At the r²SCAN level, RhAl2 intermetallic (#139) shows a mean Bader charge (Rh) of -2.98 e and a mean Bader charge (Al) of 1.49 e.
According to r²SCAN, MgTiZn6 intermetallic (#123) has a mean Bader charge (Mg) of 1.59 e, a mean Bader charge (Ti) of 1.21 e and a mean Bader charge (Zn) of -0.47 e.
At the r²SCAN level, Ba2NiSn3 intermetallic (#69) shows a mean Bader charge (Ba) of 1.28 e, a mean Bader charge (Ni) of -0.56 e and a mean Bader charge (Sn) of -0.67 e.
At the r²SCAN level, ScHf3Fe8 intermetallic (#160) shows a mean Bader charge (Sc) of 1.45 e, a mean Bader charge (Hf) of 1.28 e and a mean Bader charge (Fe) of -0.66 e.